Simulation summary

Within r2SCAN+rVV10, tetragonal Ca4As2O(001) with a hexagonal Hf(10-10) overlayer is found to have a shortest distance across of 3.06 Å and an interface dipole of 1.85 eV.
Within r2SCAN+rVV10 with HSE06 band edges, the cubic InAs(100)/trigonal BaZnO2(01-12) interface is found to have a valence offset (film less substrate) of 2.12 eV and a conduction offset (film less substrate) of -1.57 eV.
Within r2SCAN+rVV10, rhombohedral Al4C3(0001) with an orthorhombic CaNb2O4(010) overlayer is found to have a work of separation of 0.52 J/m², a shortest distance across of 2.78 Å and an interface dipole of -0.14 eV.
body-centered cubic Nb(111) with a trigonal La2O3(0001) overlayer was studied in r2SCAN+rVV10 (remark: an idealized interface; this method failed its lab check), where its inverse interface capacitance with frozen ions equals -2.1 m²/F and its added equivalent oxide thickness with frozen ions equals -0.7 Å.
Within DFT (r2SCAN), Ni2Si on InAlAs2(110) is found to have an interface energy of 1.47 J/m².
Within r2SCAN+rVV10, cubic Ir(100) with a cubic C(100) overlayer, which rearranged (remark: an idealized interface; this method failed its lab check) is found to have an inverse interface capacitance with relaxed ions of -2.4 m²/F and an added equivalent oxide thickness with relaxed ions of -0.8 Å.
Within DFT (r2SCAN), a V2Ga5/AlN(000-1) Schottky contact is found to have an interface energy of 1.93 J/m².
the Mo5Si3(101)/Bi(0001) interface was studied in r2SCAN+rVV10, where its work of separation equals 1.79 J/m², its work of adhesion (at most twice the metal's surface energy) equals 0.62 J/m², its contact angle equals 0 degrees and its spacing equals 1.84 Å.
Within r2SCAN+rVV10, tetragonal HgCdTe2(001) [zincblende (100)] with a delafossite PtCoO2(11-20) overlayer is found to have a shortest distance across of 2.45 Å and an interface dipole of 0.32 eV.
Within r2SCAN+rVV10, P6/mmm NbAu2(10-10) on P42/mmc PtS(112) is found to have a shortest distance across of 2.42 Å and an interface dipole of -1.08 eV.
Within DFT (r2SCAN), largely disordered Tl on a-HfO2, with 7 O/nm² at the interface (remark: a learned potential made the glass; this method failed its lab check) is found to have an effective work function of 5.377 eV.
Within r2SCAN with HSE06 band edges, a NiSi/Si(111) Schottky contact (remark: this method failed its lab check) is found to have an electron barrier of 0.60 eV and a hole barrier of 0.52 eV. As measured, NiSi on Si has a Schottky barrier for electrons of 0.69 eV (reacted at 430 C) and a Schottky barrier for holes of 0.4 eV (p-type, optical barrier height).